Ti2VC2 [C2/m] | SG4 | density of electronic states g(E) within roughly 0.4 eV on either side of the Fermi level: 0.567 states/eV per atom
tetragonal ordered Ni<sub>2</sub>Ge<sub>0.5</sub>Si<sub>0.5</sub> [P4mm], Fe on the Ni site (Fe<sub>Ni</sub>) (12-fold site), 1 out of 16 | PBEsol | density of electronic states g(E) within roughly 0.4 eV on either side of the Fermi level: 0.502 states/eV per atom
tetragonal HfIr<sub>4</sub>Al<sub>3</sub> [P4/mmm], neutral Al-on-Hf antisite defect (Al<sub>Hf</sub>), periodic cell with 32 atoms | MS0 | density of electronic states g(E) within roughly 0.4 eV on either side of the Fermi level: 0.265 states/eV per atom
tetragonal ordered Hf<sub>0.5</sub>Ti<sub>0.5</sub>N [I4<sub>1</sub>/amd], neutral N vacancy (V<sub>N</sub>), periodic cell with 32 atoms | revTPSS | density of electronic states g(E) within roughly 0.4 eV on either side of the Fermi level: 0.397 states/eV per atom